DFT results

Ta11Ga4 (P2/m)
functional: r2SCAN
remark: with spin-orbit coupling
formation energy ΔEcp relative to the most competing phases: 42 meV per atom

Tl7KS8O24F8 (Cm)
functional: HSE06
atomic volume: 17.4 A^3/atom